Formula  Space group  System  Method  Remark  Result
hexagonal boron nitride  -  interstitial H atom complexed with a C atom occupying a N lattice site (H$_{i}$–C$_{N}$), at the measured lattice, charge 0, C3v symmetry, atom: the defect's C, with 1 H and 3 B as neighbours  DFT-r2SCAN  -  on-site force constant (stiffest axis, with all other atoms held) 51.4 eV/Å²; on-site force constant (middle axis, with all other atoms held) 51.3 eV/Å²; on-site force constant (softest axis, with all other atoms held) 34.5 eV/Å²
monoclinic hafnium(IV) oxide  P2$_1$/c  interstitial N atom complexed with a Ti atom occupying a Hf lattice site (N$_{i}$–Ti$_{Hf}$), charge +1, C1 symmetry, atom: the defect's N, with 2 O, 1 Ti and 2 Hf as neighbours  DFT-r2SCAN  -  on-site force constant (stiffest axis, with all other atoms held) 27.1 eV/Å²; on-site force constant (middle axis, with all other atoms held) 17.9 eV/Å²; on-site force constant (softest axis, with all other atoms held) 13.6 eV/Å²
Si (elemental silicon)  -  interstitial O atom complexed with Ge at a substitutional site (O$_{i}$–Ge$_{Si}$), charge 0, C1 but nearly Cs symmetry, atom: the defect's O, with 2 Si as neighbours  DFT-r2SCAN  -  on-site force constant (stiffest axis, with all other atoms held) 63.5 eV/Å²; on-site force constant (middle axis, with all other atoms held) 1.64 eV/Å²; on-site force constant (softest axis, with all other atoms held) 0.90 eV/Å²
α-Al2O3  R-3c  C on O's site, charge +2, C1 symmetry, atom: the defect's C, with 2 O and 3 Al as neighbours  DFT-r2SCAN  -  on-site force constant (stiffest axis, with all other atoms held) 29.8 eV/Å²; on-site force constant (middle axis, with all other atoms held) 21.1 eV/Å²; on-site force constant (softest axis, with all other atoms held) 14.5 eV/Å²
4H-SiC  P63mc  Ga on Si's site next to interstitial H, 4H polytype, charge 0, C1 symmetry, atom: the defect's H, with 1 C and 1 Ga as neighbours  DFT-r2SCAN  -  on-site force constant (stiffest axis, with all other atoms held) 30.4 eV/Å²; on-site force constant (middle axis, with all other atoms held) 5.88 eV/Å²; on-site force constant (softest axis, with all other atoms held) 1.36 eV/Å²; harmonic zero-point energy with H less that with D 83 meV
2H-tungsten(IV) selenide  -  interstitial H atom complexed with a N atom occupying a Se lattice site (H$_{i}$–N$_{Se}$), 2H polytype, at the measured lattice, charge 0, C3v symmetry, atom: the defect's H, with 1 N as neighbours  DFT-r2SCAN  -  on-site force constant (stiffest axis, with all other atoms held) 41.4 eV/Å²; on-site force constant (middle axis, with all other atoms held) 2.87 eV/Å²; on-site force constant (softest axis, with all other atoms held) 2.83 eV/Å²; harmonic zero-point energy with H less that with D 90 meV
monoclinic ZrO2  P21/c  C on O's site, charge -2, at a 4-fold site of O, C1 symmetry, atom: the defect's C, with 4 Zr as neighbours  DFT-r2SCAN  -  on-site force constant (stiffest axis, with all other atoms held) 25.7 eV/Å²; on-site force constant (middle axis, with all other atoms held) 19.3 eV/Å²; on-site force constant (softest axis, with all other atoms held) 16.8 eV/Å²
Ge (germanium)  -  interstitial F atom complexed with P at a substitutional site (F$_{i}$–P$_{Ge}$), at the measured lattice, charge 0, C3v symmetry, atom: the defect's F, with 4 Ge as neighbours  DFT-r2SCAN  the cell may be too small  on-site force constant (stiffest axis, with all other atoms held) 5.32 eV/Å²; on-site force constant (middle axis, with all other atoms held) 3.35 eV/Å²; on-site force constant (softest axis, with all other atoms held) 3.29 eV/Å²
monoclinic InGaZnO$_4$ (indium gallium zinc oxide)  P2/m  O self-interstitial complexed with a Mg atom occupying a Zn lattice site (O$_{i}$–Mg$_{Zn}$), Ga and Zn ordered in rows, charge +2, C1 symmetry, atom: the defect's O, with 2 O, 1 In and 1 Mg as neighbours  DFT-r2SCAN  -  on-site force constant (stiffest axis, with all other atoms held) 28.5 eV/Å²; on-site force constant (middle axis, with all other atoms held) 16.6 eV/Å²; on-site force constant (softest axis, with all other atoms held) 5.87 eV/Å²
GaN (gallium mononitride)  -  interstitial O atom (O$_{i}$), charge 0, Cs symmetry, atom: the defect's O, with 1 N and 2 Ga as neighbours  DFT-r2SCAN  -  on-site force constant (stiffest axis, with all other atoms held) 40.4 eV/Å²; on-site force constant (middle axis, with all other atoms held) 17.9 eV/Å²; on-site force constant (softest axis, with all other atoms held) 1.97 eV/Å²
C  Fd-3m  As on C's site next to N on C's site, charge 0, Cs symmetry, atom: the defect's N, with 2 C and 1 As as neighbours  DFT-r2SCAN  further local modes may be missing  on-site force constant (stiffest axis, with all other atoms held) 69.4 eV/Å²; on-site force constant (middle axis, with all other atoms held) 63.7 eV/Å²; on-site force constant (softest axis, with all other atoms held) 16.6 eV/Å²
beta-gallium sesquioxide  -  C atom occupying an O lattice site complexed with a C atom occupying an O lattice site (C$_{O}$–C$_{O}$), charge +2, at a 3-fold site of O, C1 symmetry, atom: the other of the defect's two C, with 1 C and 1 Ga as neighbours  DFT-r2SCAN  -  on-site force constant (stiffest axis, with all other atoms held) 86.0 eV/Å²; on-site force constant (middle axis, with all other atoms held) 7.38 eV/Å²; on-site force constant (softest axis, with all other atoms held) 5.31 eV/Å²
β-trisilicon tetranitride  P6$_3$/m  Ti atom occupying a Si lattice site complexed with a P atom occupying a Si lattice site (Ti$_{Si}$–P$_{Si}$), charge 0, C1 symmetry, atom: the defect's P, with 4 N as neighbours  DFT-r2SCAN  -  on-site force constant (stiffest axis, with all other atoms held) 56.9 eV/Å²; on-site force constant (middle axis, with all other atoms held) 45.0 eV/Å²; on-site force constant (softest axis, with all other atoms held) 39.3 eV/Å²
CuAu-I ordered InGaAs2  P-4m2  interstitial H, In and Ga in alternate (001) planes (the real alloy is mostly random), charge +1, Cs symmetry, atom: the defect's H, with 1 As as neighbours  DFT-r2SCAN  -  on-site force constant (stiffest axis, with all other atoms held) 14.8 eV/Å²; on-site force constant (middle axis, with all other atoms held) 0.77 eV/Å²; on-site force constant (softest axis, with all other atoms held) 0.59 eV/Å²; harmonic zero-point energy with H less that with D 51 meV
zinc-blende ZnSe  F-43m  N on Se's site next to interstitial H, charge 0, C3v symmetry, atom: the defect's H, with 1 N as neighbours  DFT-r2SCAN  -  on-site force constant (stiffest axis, with all other atoms held) 39.0 eV/Å²; on-site force constant (middle axis, with all other atoms held) 2.31 eV/Å²; on-site force constant (softest axis, with all other atoms held) 2.31 eV/Å²; harmonic zero-point energy with H less that with D 85 meV
α-quartz silicon(IV) oxide  P3$_2$21  interstitial N atom (N$_{i}$), charge -1, C1 symmetry, atom: the defect's N, with 1 O and 2 Si as neighbours  DFT-r2SCAN  -  on-site force constant (stiffest axis, with all other atoms held) 51.0 eV/Å²; on-site force constant (middle axis, with all other atoms held) 32.0 eV/Å²; on-site force constant (softest axis, with all other atoms held) 6.78 eV/Å²